Na2LiCa6N3Se3 in C2/m was studied in DFT-PBEsol, where its atomic volume equals 19.4 Å³/atom.
tetragonal SrNbAsO2 in P4/mmm, no. 123 was studied in DFT-r2SCAN, where its atomic volume equals 17.4 Å³/atom.
Within MS-B86bl, cubic Co3PtAl4 in Im-3m, no. 229 is found to have an atomic volume of 12.4 Å³/atom.
Within DFT-PBEsol, monoclinic CoNiCu3 in Cm, no. 8 is found to have an atomic volume of 10.9 Å³/atom.
Within MACE-MPA-0 (machine-learned potential), triclinic potassium bicarbonate in P-1, no. 2 is found to have an atomic volume of 13.5 Å³/atom.
hexagonal V2MoTiN4 in P-6m2, no. 187 was studied in MACE-MPA-0 (machine-learned potential), where its atomic volume equals 9.4 Å³/atom.
Within DFT-HSE06, tetragonal MnPtAg2 in P4/mmm, no. 123 (at p = 2.5 GPa) is found to have an atomic volume of 16.1 Å³/atom.
Within HISS, orthorhombic Mg2CdY3Cu3 in Amm2, no. 38 is found to have an atomic volume of 21.6 Å³/atom.